## monoclinic Al3N4H3 [P21]
r²SCAN results
magnetic moment: 0.00 μB per atom

## Mg29In2Te32 [P-42m]
r2SCAN+rVV10 results
magnetic moment: 0.00 μB per atom

## Ca2Ge3 [P21/m]
r²SCAN results
magnetic moment: 0.00 μB per atom

## rhombohedral Ta3Mg5N8 [R-3m]
r²SCAN results
magnetic moment: 0.00 μB per atom

## Ba2VI6 [P21/c]
r2SCAN+U+rVV10 results
remark: the magnetic order is undecided
magnetic moment: 0.33 μB per atom

## orthorhombic NiBe11Se12 [Fdd2]
r2SCANh results
magnetic moment: 0.00 μB per atom

## rhombohedral La2C3O9 [R-3c]
HSE results
magnetic moment: 0.00 μB per atom

## tetragonal Nb2Si3Te [P4mm]
r²SCAN results
magnetic moment: 0.00 μB per atom